{"compound": "Ga₃In₃P₄Sb₂", "space_group": "P3m1", "system": "[112̄0]–[11̄00] shear strain: +4.5%", "method": "r²SCAN+rVV10", "strain energy per atom [meV per atom]": 5.986, "shear component of the stress tensor [GPa]": 1.503}
{"compound": "InGa5As6", "space_group": "P31m", "system": "+3% uniaxial strain along [11-20], other dimensions held", "method": "MACE-MPA-0 (machine-learned potential)", "strain energy per atom [meV per atom]": 6.565, "applied uniaxial stress (σ > 0 for tension) [GPa]": 2.779}
{"compound": "Ru₅TaSi₄", "space_group": "P4/mmm", "system": "+1.5% biaxial (110) strain at constant perpendicular cell length", "method": "SevenNet-0 (machine-learned potential)", "strain energy per atom [meV per atom]": 10.30, "avg. in-plane stress (+ = tension) [GPa]": 7.762}
{"compound": "MgHgS2", "space_group": "R-3m", "system": "+0.5% biaxial strain in the (0001) plane", "method": "SCAN+rVV10", "strain energy per atom [meV per atom]": 0.190, "avg. in-plane stress (+ = tension) [GPa]": 0.385}
{"compound": "B1 silver chloride", "system": "uniaxially strained by -1.6% along [111]", "method": "GFN1-xTB (tight binding)", "strain energy per atom [meV per atom]": 0.134, "applied uniaxial stress (σ > 0 for tension) [GPa]": -0.123}
{"compound": "GaIn₄As₃Sb₂", "space_group": "R3m", "system": "under biaxial strain of +1.5% in the (112̄0) plane", "method": "SOGGA", "strain energy per atom [meV per atom]": 3.593, "avg. in-plane stress (+ = tension) [GPa]": 1.326}
{"compound": "Al₄In₃P₇", "space_group": "R3m", "system": "uniaxially strained by +1.2% along [11̄00]", "method": "DFT-r2SCAN", "strain energy per atom [meV per atom]": 1.154, "applied uniaxial stress (σ > 0 for tension) [GPa]": 1.364}
{"compound": "YScIn2N4", "space_group": "R-3m", "system": "-0.8% uniaxial strain along [0001]", "method": "DFT-PBEsol", "strain energy per atom [meV per atom]": 0.787, "applied uniaxial stress (σ > 0 for tension) [GPa]": -2.291}
{"compound": "magnesium boron nitride", "space_group": "P4/mmm", "system": "uniaxially strained by +1.2% along [110]", "method": "DFT-PBEsol", "strain energy per atom [meV per atom]": 0.643, "applied uniaxial stress (σ > 0 for tension) [GPa]": 1.671}
{"compound": "CuLaMgP₂", "space_group": "P3m1", "system": "under biaxial strain of -1.6% in the (112̄0) plane", "method": "r²SCAN+SOC", "strain energy per atom [meV per atom]": 5.542, "avg. in-plane stress (+ = tension) [GPa]": -2.754}
{"compound": "Ag₂PtNiO₄", "space_group": "P2/m", "system": "uniaxially strained by +3% along [010]", "method": "DFT-PBEsol", "strain energy per atom [meV per atom]": 6.652, "applied uniaxial stress (σ > 0 for tension) [GPa]": 5.577}
{"compound": "LiSn2I5", "space_group": "C2", "system": "+1% uniaxial strain along [100]", "method": "PET-OMAD-S+D3(BJ) (machine-learned potential)", "strain energy per atom [meV per atom]": 0.247, "applied uniaxial stress (σ > 0 for tension) [GPa]": 0.229}
{"compound": "hexagonal-diamond Ge", "space_group": "P63/mmc", "system": "+1.5% uniaxial strain along [1-100]", "method": "GFN1-xTB (tight binding)", "strain energy per atom [meV per atom]": 1.504, "applied uniaxial stress (σ > 0 for tension) [GPa]": 1.346}
{"compound": "brownmillerite Sr2In2O5", "space_group": "Ima2", "system": "-1.6% uniaxial strain along [100]", "method": "DFT-PBEsol", "strain energy per atom [meV per atom]": 1.274, "applied uniaxial stress (σ > 0 for tension) [GPa]": -1.648}
{"compound": "Ag₂CaGeS₄", "space_group": "I222", "system": "uniaxially strained by -0.75% along [100]", "method": "DFT-PBEsol", "strain energy per atom [meV per atom]": 0.210, "applied uniaxial stress (σ > 0 for tension) [GPa]": -0.432}
{"compound": "Ga4AlP3As2", "space_group": "R3m", "system": "-3% biaxial strain in the (10-10) plane", "method": "DFT-PBEsol", "strain energy per atom [meV per atom]": 20.47, "avg. in-plane stress (+ = tension) [GPa]": -5.320}
{"compound": "beta-arsenic tritelluride", "space_group": "R3̄m", "system": "+1.6% biaxial (0001) strain at constant perpendicular cell length", "method": "BEEF-vdW", "strain energy per atom [meV per atom]": 4.318, "avg. in-plane stress (+ = tension) [GPa]": 1.415}
{"compound": "KRb₂CsS₂", "space_group": "P4̄m2", "system": "uniaxially strained by +3.6% along [100], zero transverse strain", "method": "DFT-PBEsol", "strain energy per atom [meV per atom]": 3.897, "applied uniaxial stress (σ > 0 for tension) [GPa]": 0.888}
{"compound": "t-zirconium dioxide", "system": "under biaxial strain of +1% in the (100) plane", "method": "PET-MAD-S 1.6 (machine-learned potential)", "strain energy per atom [meV per atom]": 2.020, "avg. in-plane stress (+ = tension) [GPa]": 2.789}
{"compound": "Zn₇Se₄S₂Te", "space_group": "Cm", "system": "[001]–[010] shear strain: +5.4%", "method": "SevenNet-l3i5+D3(BJ) (machine-learned potential)", "strain energy per atom [meV per atom]": 6.565, "shear component of the stress tensor [GPa]": 1.752}
{"compound": "LaCaNaF₆", "space_group": "P3", "system": "under biaxial strain of -1% in the (0001) plane", "method": "vdW-DF3-opt1", "strain energy per atom [meV per atom]": 1.110, "avg. in-plane stress (+ = tension) [GPa]": -1.319}
{"compound": "zincblende zinc sulphide", "system": "uniaxially strained by +2% along [001]", "method": "DFT-PBEsol", "strain energy per atom [meV per atom]": 1.360, "applied uniaxial stress (σ > 0 for tension) [GPa]": 1.214}
{"compound": "beta-Si3N4", "space_group": "P63/m", "system": "+2% uniaxial strain along [0001]", "method": "PET-OMat-S (machine-learned potential)", "strain energy per atom [meV per atom]": 5.993, "applied uniaxial stress (σ > 0 for tension) [GPa]": 8.907}
{"compound": "triclinic CaGe₂O₅", "system": "under biaxial strain of +2% in the (100) plane", "method": "DFT-PBEsol", "remark": "doubtful: two programs disagree under PBEsol", "strain energy per atom [meV per atom]": 7.820}